Computed values

Within MACE-MPA-0 (machine-learned potential), monoclinic ordered Si1.5Ge0.5C in P21 is found to have a cell volume per atom of 13 Å3/atom. Within PBE+rVV10L, the (11-20) surface of rhombohedral AuAg in R-3m (5.9 Å thin film) (remark: doubtful) is found to have an electronic density of states near the Fermi level (within about 0.2 eV) of 0.411 states/eV per atom. A neutral monovacancy (VC) in lonsdaleite (C) (72-atom host supercell) was studied in r2SCAN+rVV10 (remark: doubtful), where its calculated largest E_g near the Fermi energy equals 1.210 eV. Experiment gives undoped C (phase not stated) a band gap of 5.5 eV (293 K, insulating carbon). The neutral beryllium vacancy (VBe) in rhombohedral BeTiCTe in R3m (pure-element reservoirs, 28-atom supercell) was studied in PBEsol, where its formation enthalpy equals 0.0 eV. Within PBEsol, hexagonal ThCu2 in P6/mmm is found to have an electronic density of states near the Fermi level (within about 0.4 eV) of 0.709 states/eV per atom. The (010) surface of monoclinic In2GaAlAs4 in Cm (4.2 Å thin film) was studied in PBEsol, where its average nearest-neighbor distance equals 2.454 Å, its film thickness measured between the outermost atomic centers equals 2.882 Å and its minimum atomic pair distance r_min equals 2.392 Å. The (010) surface of TiMo in Cmmm (11.6 Å film) was studied in PBEsol, where its electronic density of states near the Fermi level (within about 0.2 eV) equals 1.161 states/eV per atom. Within rev-vdW-DF2, an antimony-on-tellurium substitution (SbTe) (next to 3 W) in hexagonal SnWTe4 in P-6m2 (6.25% Sb doping) is found to have an electronic density of states near the Fermi level (within about 0.4 eV) of 0.509 states/eV per atom.